Calculated properties

## K₂TaVO₆ (No. 38)
PBE+U results
electron effective mass: 0.77 m_e

## PbSrSn2O6 (P4/mmm)
DFT (r2SCAN) results
computed smallest direct gap: 3.151 eV

## Pb₃Fe₂Si₄O₁₄ (No. 150)
PBE+U results
formation energy: -2.40 eV/atom

## WMoS4, sheet
rSCAN results
computed band gap: 1.76 eV

## InAlS3 (Cm), -2% uniaxial strain along [010]
TASK results
hole mass (harmonic mean over directions): 0.645 m_e

## 1T-platinum diselenide (No. 164)
r²SCAN+D3(BJ) results
remark: doubtful: it relaxed to a cell whose proportions differ from the given one's by over 8%
density of states within about 0.2 eV of the Fermi level: 0.108 states/eV per atom

## TaNbO5 (P2/m), -0.5% biaxial strain in the (100) plane
DFT-PBEsol results
remark: doubtful
electron effective mass: 0.66 m_e

## YNi₅Sb (No. 62)
DFT-PBE results
lattice constant a: 7.996 Å
lattice constant b: 4.934 Å
lattice constant c: 10.13 Å